DFT results

We ran DFT (PBEsol) on tetragonal Hf-Pd-Au compound Hf2PdAu3 [P4mm] and found that its ΔEf is -0.73 eV per atom. We ran BLYP on orthorhombic cesium potassium gallium chloride (CsKGaCl5) [Imm2] and found that its ΔEf is -1.62 eV per atom.